Computed values

Task: estimate the r2SCAN meta-GGA result for the (101) face of tetragonal Lu2MoO6 [I-42m, tetragonal] (11.6 Å thick layer).
Answer: ionization energy 6.63 eV

Task: estimate the r2SCAN+SOC result for the (100) face of monoclinic V6Mo [C2/m, monoclinic] (17.8 Å thick layer).
Answer: vacuum work function 4.00 eV

Task: estimate the HSE06 hybrid DFT result for HgZn5Te6 [R3].
Answer: calculated width of the largest electronic gap close to EF 1.722 eV and calculated HOMO-LUMO gap 1.722 eV

Task: estimate the PET-OMAD-S (machine-learned potential) result for monoclinic TaWMo3 [Cm, monoclinic].
Answer: E_form -0.06 eV/atom